DFT results

ZnSn2O5 (Cmcm) was studied in r2SCANh, where its formation energy per atom equals -1.73 eV/atom.

monoclinic WSi31 (Cm) was studied in r²SCAN, where its formation energy per atom equals 0.13 eV/atom.

triclinic Ag16Cu8P8PoS31 (P1) was studied in r²SCAN, where its formation energy per atom equals -0.27 eV/atom.

monoclinic Ba2Mg2P3 (C2/m) was studied in r2SCAN+rVV10, where its formation energy per atom equals -1.15 eV/atom.